Calculated properties

SmPdSn(001) surface (Pnma, orthorhombic), Sm-terminated, with PdSn beneath by r2SCAN → change in distance of the outermost Sm atoms from the slab midplane on relaxation -0.36 angstrom